Simulation summary

LAK on r2SCAN geometries predicts that a Zn atom (bonded to 4 O at 1.94 to 2.04 Å) in indium zinc oxide (amorphous, 2 In per 1 Zn) (defect-free, melt-quenched sample 4) (remark: such values missed their lab check; a learned potential made the glass) has a quadrupole coupling C_Q of ⁶⁷Zn of 23.1 MHz.